Computed values

When the reaction Ru(tmm)(CO)3* → Ru(CH2C(CH)CH2)(CO)3* + H* on Ru(0001) precovered with 7.5 NH per nm² (1.59 nm² cell, tmm: trimethylenemethane) is calculated with rev-vdW-DF2 (remark: this method missed its lab check on clean surfaces' barriers), the E_a from the adsorbed reactant is 0.42 eV, the E_a,app (from the gas-phase reactant) is -2.23 eV and the E_TS(covered) − E_TS(clean), both relative to the gas phase is 0.80 eV.
When MoF6* dissociation to MoF5* + F* at the (110) surface of molybdenum is calculated with rev-vdW-DF2 (remark: this method missed its lab check; an adsorbed state has a lower form, perhaps behind a barrier; the saddle is mainly another motion than the bond's breaking), the E_a from the adsorbed reactant is 0.65 eV.